First-principles data

We ran r2SCAN meta-GGA on tetragonal NaSr$_2$ (space group I4/mmm) and found that its density is 2.19 g/cm³, its energy above competing phases is 18 meV/atom and its states at Fermi level is 0.75 per eV per atom.